Compound, Space group, Case, Functional, Remark, Calculated smallest direct gap [eV], measured
In5GaP5As, P3m1, -1% biaxial strain in the (11-20) plane, PBEsol0, -, 1.530, -
InAl₂P₂As, #119, on the lattice of GaAl2P2As, mTASK, -, 2.805, -
Al₂Te₃, #9, at 0.5 GPa, HSE06, -, 2.283, "Al2Te3 (hexagonal, P63mc) at ambient pressure: band gap 2.3 eV"
stannite Cu₂ZnSiTe₄, #121, +1.5% uniaxial strain along [110], PBEsol+U, -, 0.381, "unstrained Cu2ZnSiTe4 (stannite, I-42m): band gap 1.47 eV (300 K, direct)"
CdZn₅S₆, #115, -, DD-r²SCANH, -, 3.559, -
Al₄CN₂O, #121, -, HSE12s, -, 3.667, -
In₅AlP₆, #156, on the lattice of In5AlAs6, HSE06, -, 1.075, -
NaHTe, P21/m, -, r²SCAN50+SOC, -, 5.313, -
In₅AsSb₄, #160, on the lattice of Ga5AsSb4, HSEsol+SOC, doubtful: the gap is so narrow that the bands may be crossed or inverted, 0.078, -
Li₂SiN₂, #139, on the lattice of Li2CN2, GW (G0W0@PBE), -, 2.907, -
Mg2SrBr6, P-62m, -, PBEsol, -, 2.207, -
ScPtP, #216, -, LAK, -, 0.271, -
BaSr₃O₄, #221, at 8 GPa, HSE06, -, 3.624, -
TiSiC₂, #115, -1% uniaxial strain along [001], HSE12s, -, 1.085, -
ZrV₂O₄, #74, -, r2SCAN, -, 1.523, -
GaAlSb₂, #10, -, HISS, -, 0.699, -